Computed values

Formula, Space group, Case, Method, Remark, Result
monoclinic AlAsGa₂N₂, Pm, -, LDA, -, density of states within about 0.4 eV of the Fermi energy 0.081 states/eV per atom
orthorhombic Mg₅Sb, Cmmm, "Sn_Mg center (site 2 of 3), 1 in 30", PBEsol, -, density of states within about 0.4 eV of the Fermi energy 0.416 states/eV per atom
YFePd6, P4/mmm, "Sr substituting for Y, 1 in 4", HSE06, -, density of states within about 0.4 eV of the Fermi energy 0.439 states/eV per atom; spin polarization ratio near the Fermi energy -30.96 %; total spin moment per cell 17.9 μB; largest single-site spin moment (m_max) 3.926 μB
tetragonal CaFeNiSi₂, I-4m2, -, SCAN+rVV10, -, density of states within about 0.4 eV of the Fermi energy 0.469 states/eV per atom
tetragonal Ge₂Hf₃, P4/mbm, "Au_Ge center, 1 in 12", PBEsol, -, density of states within about 0.4 eV of the Fermi energy 0.690 states/eV per atom
RhNiCu2, I-4m2, "Co substituting for Rh, 1 in 8", PBEsol, -, density of states within about 0.4 eV of the Fermi energy 1.139 states/eV per atom; spin polarization ratio near the Fermi energy -31.61 %; total spin moment per cell 9.401 μB; largest single-site spin moment (m_max) 1.744 μB
monoclinic Cu₃In₄Ni₅, P2/m, "V_Cu× center (next to 4 In and 8 Ni), 24-atom cell", r2SCAN+SOC, -, density of states within about 0.4 eV of the Fermi energy 0.517 states/eV per atom
NiTeO, P4/nmm, "N substituting for O, 25% N", HISS, doubtful: this method may have relaxed the cell to another structure than the given one, density of states within about 0.4 eV of the Fermi energy 0.259 states/eV per atom
orthorhombic Ge₂PbSr₂, Cmmm, -, HSE06, -, density of states within about 0.4 eV of the Fermi energy 0.311 states/eV per atom
Heusler AlCo₂Ta, -, "Sn_Co center, 1 in 16", r2SCAN, -, density of states within about 0.4 eV of the Fermi energy 0.176 states/eV per atom; spin polarization ratio near the Fermi energy 81.68 %; total spin moment per cell 17 μB; largest single-site spin moment (m_max) 1.268 μB
Ba3ScZr2O9, P-3m1, "Ca substituting for Ba (site 2 of 2), 1 in 6", HSE06, -, density of states within about 0.4 eV of the Fermi energy 0.500 states/eV per atom
orthorhombic Ge₂MoSi₂W, Amm2, "Zr_W center, 1 in 6", r2SCAN, -, density of states within about 0.4 eV of the Fermi energy 0.225 states/eV per atom